DFT results

- TaNbVN3 (P3m1), -1% uniaxial strain along [1-100]: PET-OMAD-S (machine-learned potential) cell volume per atom 10 A^3/atom
- Rh$_{3}$Si$_{2}$ (P$\bar{3}$m1, #164), (0001) biaxial strain, ε = -1%: PBEsol cell volume per atom 14 A^3/atom